First-principles data

## NbSiAs (100) (P4/nmm), 3.5 Å thick layer
r2SCAN results
remark: doubtful: it includes the strain energy of another functional's geometry
surface energy: 1.9 J/m²

## TiW6 (110) (C2/m), 4.3 Å thick layer
PBEsol results
surface energy: 3.6 J/m²

## SnGeSeTe (010) (Cm), 10.4 Å thick layer
PET-OMat-S (machine-learned potential) results
surface energy: 0.3 J/m²

## GaAl6 (100) (C2/m), 14.1 Å thick layer
PBEsol results
surface energy: 1.0 J/m²

## Zr2NiP (P21/m), (010) surface, 5.5 Å film
LDA results
remark: doubtful: it includes the strain energy of another functional's geometry
surface energy: 2.4 J/m²

## hexagonal WO3 (P6/mmm), (11-20) surface, 4.9 Å film
BLYP results
surface energy: 1.7 J/m²

## wurtzite AlP (10-10) (P6_3mc), 6.7 Å thick layer
PET-OMat-S (machine-learned potential) results
surface energy: 0.8 J/m²

## bcc Nb (001), 14.7 Å thick layer
CHGNet 0.3.0 (machine-learned potential) results
surface energy: 1.9 J/m²
lab value: Nb (Im-3m): mean surface energy = 2.1 J/m² (high temperature, near melting point)